PBEsol predicts that YFe2C2 (space group I4/mmm) (remark: without LO-TO splitting) has a highest zone-center phonon of 599 cm-1.
SevenNet-l3i5 (machine-learned potential) gives IrRu8 (space group I4/mmm, tetragonal) (remark: without LO-TO splitting) a highest zone-center phonon of 221 cm-1.
SevenNet-l3i5 (machine-learned potential) predicts that Mn4TiW (space group F-43m, cubic) (remark: without LO-TO splitting) has a highest zone-center phonon of 341 cm-1.
SevenNet-l3i5 (machine-learned potential) predicts that Hf4WC2N3 (space group I4mm) (remark: without LO-TO splitting) has a highest zone-center phonon of 624 cm-1.
SevenNet-0 (machine-learned potential) gives In2Pt6SbSn (space group P-6m2, hexagonal) (remark: without LO-TO splitting) a highest zone-center phonon of 185 cm-1.
PET-OMAD-S (machine-learned potential) predicts that B2 RuGa (space group Pm-3m) (remark: without LO-TO splitting) has a highest zone-center phonon of 221 cm-1.
PET-OMat-S (machine-learned potential) predicts that Mo5Ag3 (space group C2/m) (remark: without LO-TO splitting) has a highest zone-center phonon of 223 cm-1.
SevenNet-0 (machine-learned potential) gives Fe7Pt (space group P4/mmm) (remark: without LO-TO splitting) a highest zone-center phonon of 232 cm-1.
PET-OMAD-S+D3(BJ) (machine-learned potential) gives C34H42N6NiS4 (space group P-1, triclinic) (remark: without LO-TO splitting) a highest zone-center phonon of 3118 cm-1.
PBEsol gives La3Ni2 (space group I4/mmm, tetragonal) (remark: without LO-TO splitting) a highest zone-center phonon of 113 cm-1.
PBEsol gives Sr2Au6Sn (space group C2/m) (remark: without LO-TO splitting) a highest zone-center phonon of 176 cm-1.
PET-MAD-S 1.6 (machine-learned potential) gives BiScZn (space group I4/mmm, tetragonal) (remark: without LO-TO splitting) a highest zone-center phonon of 248 cm-1.